LiNbO3-type magnesium metastannate by HSE06 -> theoretical band-gap energy 4.14 eV; vs lab value: MgSnO3 (phase not stated): optical gap = 3.38 eV (film, direct allowed, spray-deposited from 1:1 Mg:Sn solution, annealed at 500 C, Tauc plot)
BaCu2Si in P63/mmc by r2SCAN -> magnetization M 0.00 μB/atom